Computed values

According to DFT-r2SCAN, monoclinic Ba₃B₆O₁₁(OH)₂ (Pc) has an elastic modulus c46 of 14.5 GPa.

At the DFT-r2SCAN level, monoclinic La₂Cu₂As₃O (P2₁/m) shows an elastic modulus c44 of 45.6 GPa, an elastic modulus c55 of 45.2 GPa, an elastic modulus c66 of 52.2 GPa, an elastic modulus c15 of 1.9 GPa, an elastic modulus c25 of -2.0 GPa and an elastic modulus c35 of -3.0 GPa.